DFT results

rhombohedral In5Ga3N4As4 (R3m, rhombohedral)
functional: GAM
density of states within about 0.4 eV of the Fermi level: 0.091 states/eV per atom

Ba2SiTeSe3 (P21/m)
functional: DFT (PBEsol)
hole mass (harmonic mean over directions): 0.558 m_e

tetragonal TiTaGe (I4/mmm, tetragonal)
functional: DFT (r2SCAN)
density of states within about 0.2 eV of the Fermi level: 0.516 states/eV per atom

Cs3K2AgSb2 (R-3m)
functional: r2SCAN+D3(BJ)
remark: doubtful: it includes the strain energy of another functional's geometry
formation energy: -0.6 eV per atom

HgSe (P3221)
functional: DD-r2SCANH
calculated smallest direct gap: 2.146 eV
measured: HgSe (F-43m): band gap 0.0 eV (zero-gap material)

orthorhombic C16H8O3 (P212121, orthorhombic)
functional: PBE0-1/3
calculated band gap: 5.1 eV

CuC2N3 (Cmcm), +3.6% shear strain between [001] and [100]
functional: DD-RSH-CAM
onset of strong absorption (10 per μm): 5.106 eV
reflectance at 589 nm: 10.73 %
refractive index at 589 nm: 1.974
extinction coefficient at 589 nm: 0.000
refractive index at 193 nm: 2.196
extinction coefficient at 193 nm: 0.959

orthorhombic selenium dioxide (Aea2, orthorhombic)
functional: LDA+SOC
mean electron effective mass: 1.30 electron masses